Task: estimate the GGA-PBEsol result for O incorporated on the N sublattice (ON) (site 4 of 4) in Ta3Nb5C4N4 (Cm, No. 8) (1 out of 12).
Answer: energy of substitution -1.27 eV

Q: What does WC give for Y incorporated on the Sc sublattice (YSc) (site 1 of 4) in Sc9ZrIn2 (P4/mmm, No. 123) (1 out of 18) (remark: doubtful: it includes the strain energy of another functional's geometry)?
A: The energy of substitution is 0.29 eV.